Computed values

Calculations on a shorted capacitor of tetragonal (P4mm) KNbO3 (001) between VN(001) electrodes (17 cation planes thick, ending in KO, rock-salt VN strained to fit the film, abrupt single-domain model, polarity named as it started) with HSE06 band edges on the r²SCAN+rVV10 line-up (remark: this method missed its lab check; the film lost most of its polarization as it relaxed; carriers spilled into the film in r2SCAN+rVV10, so barriers and fields reflect a pinned band edge, not the interface; rough, as the potential in the film isn't linear) yield an electron barrier (interface that the polarization points away from) of -0.29 eV, an electron barrier (interface that the polarization points toward) of -0.31 eV, a hole barrier (interface that the polarization points away from) of 3.16 eV and a hole barrier (interface that the polarization points toward) of 3.18 eV. Calculations on the gas-phase ligand exchange WO2Cl2 + Si2H6 → WH(O)2Cl + SiH3SiH2Cl with transition-state theory with Eckart tunneling on ωB97M-V//ωB97X-D3(BJ) (remark: not checked against measurements) yield a log10 of the reaction probability per collision (100 °C, high-pressure limit) of -19.5, a log10 of the reaction probability per collision (200 °C, high-pressure limit) of -16.5, a log10 of the reaction probability per collision (300 °C, high-pressure limit) of -14.5 and a log10 of the reaction probability per collision (400 °C, high-pressure limit) of -13.1. With r²SCAN+rVV10, we obtain for one CH4 molecule on free-standing graphene with a six-atom hole (one ring) whose 6 rim atoms are replaced by N (dissociated and chemisorbed) (remark: one such state, which may not be the lowest) a largest displacement of an atom of the sheet of 0.38 Å and a net spin moment of 0.00 μB. With a mean-field microkinetic model on r²SCAN+rVV10//rev-vdW-DF2 (worse than guessing on published processes), we obtain for thermal ALD of IrSi on Si-terminated IrSi(011) (axes b < a < c) from Ir(Me-amd)(CO)2, then SiCl4, then H2 (doses: 10 Pa for 2 s then 100 Pa for 10 s then 100 Pa for 10 s, with 5 s purges, Me-amd: N,N'-dimethylacetamidinate) (remark: this model missed its lab check; growth from the precursor alone may be false; the precursor already loosens a ligand as it lands; the model has no sink for the precursor's carbon, so any that stays limits growth; no growth of IrSi; that may be false, as this functional puts deposition too far uphill) a net Ir growth per cycle (100 °C) of 0.00 atoms/nm², a net Si growth per cycle (100 °C) of 0.00 atoms/nm², a net Ir growth per cycle (200 °C) of 0.00 atoms/nm² and a net Si growth per cycle (200 °C) of 0.00 atoms/nm². With rev-vdW-DF2, we obtain for the surface dissociation step AlHI2* + * → AlHI* + I* on Al/Ni-terminated NiAl(110) (remark: this method puts whole depositions too far uphill) a reaction energy (each species adsorbed separately) of -0.07 eV. Calculations on a neutral Cr atom interacting with a neutral Y atom in vacuum (lowest electronic state found, unrestricted calculation) with scalar-relativistic MP2 (remark: unlike r2SCAN's) yield a net number of unpaired spins (1.8 Å apart) of 1 and a net number of unpaired spins (2.2 Å apart) of 5. Calculations on the 60° perfect dislocation in ZnS [F-43m] (Burgers vector 1/2⟨110⟩, line along ⟨110⟩, glide plane (111), core structure: glide set, with a 5/7 ring and a single period, dipole array with cores 19 Å apart) with dielectric-dependent r²SCAN hybrid on r²SCAN geometries (remark: the same calculation in r2SCAN missed its lab check; depends a little on where the elastic correction puts the line; the structures' cores lie at unlike spacings) yield a core energy above that of the lowest structure in r2SCAN (mean of the S and Zn cores) of 0.110 eV/Å. With rev-vdW-DF2, we obtain for TiCl adsorbed on the Si-terminated TiSi(210) surface (b < c < a) (remark: this method missed its lab check) a formation energy (against Ti(s), HCl(g) and H2(g)) of -1.40 eV. Calculations on an O vacancy in amorphous In-Ga oxide (In:Ga = 1:1) (mean over sites, Fermi level at the conduction band minimum, against ½O2) with HSE06 (relaxed in HSE06) (remark: a learned potential made the glass; not checked against measurements; some of its traps are shallow in r2SCAN, and may ionise in a larger cell) yield a formation energy (charge 0) of 3.55 eV. Calculations on polar orthorhombic (Pca21) HfO2 with La on 12.5% of the cation sites and compensating vacancies on 3.12% of the O sites (stress-free, one quasi-random Hf28La4O62 cell) with r2SCAN (remark: not checked against measurements) yield a lattice constant a of 5.289 Å, a lattice constant b of 5.107 Å and a lattice constant c of 5.160 Å. With r²SCAN+rVV10, we obtain for a Ru atom (bonded to 10 C) of intact adsorbed RuCp2 on bare RuAl(110) (coverage 1.00 per nm²) (remark: at best metastable, as a reacted form is lower) a shortest bond length Ru-C of 2.17 Å, a longest bond length Ru-C of 2.20 Å and a height above the adsorbate-free surface's top heavy atom of 4.5 Å. Calculations on the initial uptake of HfCl4 after the inhibitor butylphosphonic acid (100 Pa; a full layer wherever it stays) on amorphous MoO3 with 4.1 OH per nm² (a model of molybdenum's native oxide) versus amorphous SiO2 with 4.1 OH per nm² (precursor at 10 Pa) with transition-state theory on ωB97M-V//r²SCAN+rVV10 (no better than guessing on published processes) (remark: r2SCAN+rVV10 missed its lab check on sticking probabilities; first steps on ideal surfaces, not a film's selectivity; one patch of a glass that a learned potential made; the slab has a lower form; this approach missed its lab check on selectivity; uptake on SiO2 may be too high; uptake on oxidised Mo is rough) yield a log10 of the uptake rate on oxidised Mo over that on SiO2 (150 °C) of 0.0, a log10 of the uptake rate on oxidised Mo over that on SiO2 (250 °C) of 0.0 and a log10 of the uptake rate on oxidised Mo over that on SiO2 (350 °C) of 0.0. With LAK + Boltzmann transport with a constant relaxation time, we obtain for Zn5Y [P6/mmm] (r2SCAN-optimized geometry) (remark: the same calculation in r2SCAN missed its lab check on Hall coefficients for a constant mean free path) an ordinary weak-field Hall coefficient at 295 K (negative if electron-like) (field along a) of 2.00 ×10⁻¹⁰ m³/C, an ordinary weak-field Hall coefficient at 295 K (negative if electron-like) (field along c) of 3.22 ×10⁻¹⁰ m³/C and an ordinary weak-field Hall coefficient at 295 K (negative if electron-like) (averaged over directions) of 2.40 ×10⁻¹⁰ m³/C. With r2SCAN, we obtain for an interstitial Bi solute atom in hydrogenated amorphous silicon carbonitride SiCN:H (39% H) (charge state q = -1, lowest-energy site per supercell, averaged over supercells) (remark: the glass is a bond-switching model) a Bader charge of Bi of 0.00 e and a net spin moment of 0 μB. Calculations on a single Ag adatom on Ag(111) under 3% of biaxial tension with PBEsol (remark: not checked against measurements) yield a hopping diffusion barrier in the easiest direction of 0.074 eV. Calculations on the aqueous cleavage of the Al-Sb bond of Al(OH)2(H2O)-SbH2 (a cluster model of AlSb) by H3PO4 (3 further explicit waters, etchant at 1 mol/L, a path on which the metal first binds the new group) with PBE0-D3(BJ)/SMD//B3LYP-D4 (remark: this method missed its lab check; the metal has fewer neighbors than in many solids, so may react far more easily than its film; the metal may hold too few waters; ωB97M-V's barriers on metals are below measured ones) yield a Gibbs energy barrier at 25 °C (largest rise from the reactants or any minimum reached first) of 39.7 kJ/mol and a log10 of the Eyring rate per bond in s⁻¹ (25 °C, 1 mol/L of etchant) of 5.8. With r²SCAN ΔSCF, we obtain for B on Si's site next to Sn on Si's site in diamond cubic Si [Fd-3m] (charge -1, atom: Si with 3 Si at 2.34 to 2.35 Å and 1 Sn at 2.56 Å, 2.6 Å from the defect) (remark: such values missed their lab check; one k-point can split like atoms by about 0.3 eV; the frozen core may make Si's shifts 10 to 20% too large) a core-level Si 2p binding-energy shift (relative to the perfect crystal) of -0.49 eV, an initial-state part of the Si 2p shift (relative to the perfect crystal) of -0.43 eV and a final-state (screening) part of the Si 2p shift (relative to the perfect crystal) of -0.06 eV. With r²SCAN+rVV10, we obtain for a surface Si atom (bonded to 3 Co and 2 Si, and to N of the adsorbate; level with the adsorbate-free surface's top heavy atom; one of 2 alike) beside intact adsorbed NO on pristine CoSi2(111) terminated by a complete Si–Co–Si triple layer (0.91 nm⁻² coverage) a shortest bond length Si-Co of 2.27 Å, a longest bond length Si-Co of 2.43 Å, a shortest bond length Si-Si of 2.57 Å, a longest bond length Si-Si of 2.60 Å and a bond length Si-N (to the adsorbate) of 1.91 Å. Calculations on adsorbed NO on an unsupported MoS2 monolayer (0.72 intact molecules per nm²) with rev-vdW-DF2//r²SCAN+rVV10 (remark: not checked against measurements) yield an adsorption energy (negative if bound) of -0.14 eV. Calculations on the gas-phase protolysis NiCp2 + HI → NiCpI + CpH with transition-state theory with Eckart tunneling on ωB97M-V//ωB97X-D3(BJ) (remark: this method missed its lab check on rates) yield a log10 of the rate constant in cm³ molecule⁻¹ s⁻¹ (100 °C, high-pressure limit) of -23.2, a log10 of the rate constant in cm³ molecule⁻¹ s⁻¹ (200 °C, high-pressure limit) of -21.0, a log10 of the rate constant in cm³ molecule⁻¹ s⁻¹ (300 °C, high-pressure limit) of -19.5 and a log10 of the rate constant in cm³ molecule⁻¹ s⁻¹ (400 °C, high-pressure limit) of -18.4. With PBEsol, we obtain for a Cu dopant on an Al site in Al3Ni2 [P-3m1] (Al (1a) site) (remark: not checked against measurements) a formation energy relative to that of Cu's most stable site (extreme Ni-rich limit, where a native defect costs no energy) of 0.93 eV, a formation energy relative to that of Cu's most stable site (extreme Al-rich limit, where a native defect costs no energy) of 2.33 eV and a formation energy relative to that of Cu's most stable site (chemical potentials midway between their two extremes) of 1.56 eV. Calculations on interstitial H diffusion in TiC [Fm-3m] (highest-energy TS for 3D migration, H coordination: 4 C + 4 Ti) with r2SCAN (remark: rough, from a coarse k-mesh) yield a relaxation volume of 1.2 Å³. With RPBE//rev-vdW-DF2, we obtain for SiH4 adsorbed on Ni-terminated δ-Ni2Si(100) (axes b < a < c) precovered with 1.9 (EtCp) per nm² (periodic surface cell of 1.57 square nanometres) (remark: the same calculation in rev-vdW-DF2 missed its lab check on clean surfaces; it may split as it lands) an adsorption energy (negative if bound) of -0.53 eV. With HSE06-D3(BJ)//r²SCAN+rVV10, we obtain for the reaction O-H* + ZnCl2 → O-ZnCl* + HCl (first ligand exchange) on hydroxylated bixbyite In2O3(111), with 3.4 bridging OH per nm² (1.78 nm² cell) (remark: not checked against measurements) an adsorption energy before reaction (negative if bound) of -2.59 eV, a reaction energy (from the separated reactants to the separated products) of -0.16 eV, a reaction energy (from the separated reactants to the adsorbed products, before desorption) of -0.39 eV and a desorption energy of the gaseous product of 0.23 eV. With rev-vdW-DF2 with HSE06 band edges, we obtain for Si in an interstitial position in hexagonal BN (each chemical potential set to the energy per atom of the pure element) (remark: a lower state may be missing; not checked against measurements) a formation energy with Fermi level in mid gap of 6.08 eV and a most stable charge with Fermi level in mid gap of 0.00 e. With PBE0-D4//rev-vdW-DF2, we obtain for the sublimation Ga2(tBu-dad)2H2(s) → Ga2(tBu-dad)2H2(g) (molecular crystal, space group P21/c, 2 formula units per primitive cell, an ordered model of a disordered crystal) (remark: the same calculation in rev-vdW-DF2 missed its lab check on differences between like compounds) a static sublimation energy (no vibrations) of 115.7 kJ/mol, a sublimation enthalpy at 298 K (estimated as the static energy minus 2RT) of 110.8 kJ/mol and a D4 dispersion part of the static sublimation energy of 135.6 kJ/mol. Calculations on the gas-phase reaction ZnF2 + NH3 → ZnF(NH2) + HF with r²SCAN-D4//PBE0-D3(BJ) (remark: not checked against measurements) yield a reaction enthalpy at 298 K of 39.8 kJ/mol. With scalar-relativistic r²SCAN, we obtain for a neutral Br atom interacting with a neutral Pt atom in vacuum (bromine projectile, platinum target at rest, energies in the laboratory system, classical scattering by the repulsive branch of the lowest state identified) (remark: not checked against measurements) a nuclear stopping cross section (at 141 eV) of 281 eV Å², a nuclear stopping cross section (at 423 eV) of 560 eV Å², a nuclear stopping cross section (at 1410 eV) of 1070 eV Å² and a nuclear stopping cross section (at 4229 eV) of 1770 eV Å². With HSE06 on r²SCAN geometries, we obtain for a Zn atom (bonded to 4 O; 3.95 Å from the defect) at interstitial H (charge -1; as a hydroxyl; nearest metals Zn at 2.5 Å, Ga at 2.9 Å, In at 2.9 Å, Ga at 2.9 Å and In at 3.0 Å) in amorphous In-Ga-Zn-O (In:Ga:Zn = 3:1:2) (remark: such values missed their lab check; a learned potential made the glass; it may ionize in a larger cell; metals trap two of the electrons, and in HSE06 such forms are almost never as stable as charge +1; the sign means little, as η is near 1) a quadrupole coupling C_Q of ⁶⁷Zn of 14.0 MHz. With r2SCAN, we obtain for an O atom (bonded to 1 In, 1 Ga and 1 Zn; 3.32 Å from the defect) at an O vacancy (charge +2; the missing O was bonded to 1 In, 2 Ga and 1 Zn; nearest metals Ga at 2.3 Å, In at 2.4 Å, Ga at 2.5 Å, Ga at 2.8 Å and Zn at 2.9 Å) in amorphous InGaZnO4 (remark: such values missed their lab check; a learned potential made the glass) a quadrupole coupling C_Q of ¹⁷O of 5.23 MHz and a field-gradient asymmetry η of 0.35. With r²SCAN+rVV10, we obtain for a t-HfO2 (101) slab in vacuum (P42/nmc, 8 cation layers) (indexed with a = 3.6 Å, b = 3.6 Å, c = 5.2 Å, no adsorbates) (remark: not checked against measurements; the k-mesh can miss a band edge) an electron affinity (from the bulk band edge, mean of both faces) of 2.46 eV. With HSE06 on r²SCAN+rVV10 geometries, we obtain for a substrate-free Hf0.5Zr0.5O2 film 6 cation layers thick, cut parallel to the (100) plane of the antipolar Pbca crystal (orientation given for a 10.0 Å × 5.2 Å × 5.1 Å cell, alternating hafnium and zirconium planes, biaxial strain ε = +1.5%, bare surfaces) (remark: this method missed its lab check; the k-mesh can miss a band edge) an ionisation energy (from the bulk band edge, mean of both faces) of 8.69 eV.